DFT results

compound & space group & theory & remark & formation energy [eV per atom] \\
\hline
Sb4AlP2As3 & I-4m2 & AM05 & doubtful: it includes the strain energy of another functional's geometry & 0.3 \\